oxygen interstitial defect in amorphous In-Ga-Zn oxide of metal composition In:Ga:Zn = 2:1:2, at a site where it rests at charge 0 as a peroxide ion, with O bonded to Zn at 2.00 Å, In at 2.14 Å, and O bonded to Zn at 1.93 Å, In at 2.27 Å by HISS (remark: a learned potential made the glass; not checked against measurements, and a related check on crystals missed; a single hole may be bound too weakly; one site in one model) → defect correlation energy U_eff -0.81 eV